Simulation summary

ReSnS$_4$ (C2/m) (at 6 GPa) was studied in r2SCAN+rVV10, where its longest Re bond length in the first coordination shell equals 2.398 Å and its relative change in volume ΔV/V$_0$ equals -14.56 %.
Mo2VReTe8 (Imm2) was studied in r2SCAN+rVV10, where its longest Re bond length in the first coordination shell equals 2.693 Å.
Within r2SCAN+rVV10, ReTa$_4$Te$_{10}$ (Cm) (+2% biaxial strain in the (001) plane) is found to have a longest Re bond length in the first coordination shell of 2.737 Å and an ε$_{zz}$ (z normal to the (001) plane) of -1.115 %.
Within r2SCAN+rVV10, ReTe$_2$Cl$_{12}$ (P$\bar{1}$) (-2.4% uniaxial strain along [001]) is found to have a longest Re bond length in the first coordination shell of 2.358 Å and a mean ε$_{trans}$ of 0.575 %.
Within r2SCAN+D3(BJ), C6H8N3O5Re (P-1) (at 4 GPa) is found to have a longest Re bond length in the first coordination shell of 1.737 Å and a relative change in volume ΔV/V$_0$ of -13.84 %.
Within r2SCAN+D3(BJ), ReMo$_3$S$_6$Te$_2$ (Cm) (at 2 GPa) is found to have a longest Re bond length in the first coordination shell of 2.385 Å and a relative change in volume ΔV/V$_0$ of -4.025 %.
W2ReSSe5 (Cm) (+3% biaxial strain in the (001) plane) was studied in r2SCAN+D3(BJ), where its longest Re bond length in the first coordination shell equals 2.548 Å and its ε$_{zz}$ (z normal to the (001) plane) equals -1.944 %.